Computed values

ωB97M-V//r2SCAN+rVV10 with a CCSD(T) cluster correction predicts that the reaction O-H* + Si(nPr)(OMe)3 → O-Si(OMe)3* + C3H8 (first ligand exchange) on amorphous SiO2 with 4.1 OH per nm² (1.45 nm² cell) (remark: r2SCAN+rVV10 missed its lab check on barriers; one patch of a glass that a learned potential made) has a ΔE‡ (from the adsorbed state) of 2.40 eV, an E_TS − E(separated reactants) of 0.94 eV, a reverse barrier from the adsorbed products of 3.50 eV and an effective energy barrier including the desorption step (largest climb from any state to any later state) of 2.40 eV.

rev-vdW-DF2//r2SCAN+rVV10 gives the reaction H* + H* → H2(g) (recombinative desorption) at neighbouring atoms of two dimers in one row (Si-H and Si-H) on 2×1 H/Si(001) surface with one As atom dimerized with the first atom (no H on As, 2.36 nm² surface cell) (remark: r2SCAN+rVV10 missed its lab check on barriers) an activation energy of 2.09 eV, a reverse barrier from the adsorbed products of -0.08 eV and an effective energy barrier including the desorption step (largest climb from any state to any later state) of 2.25 eV.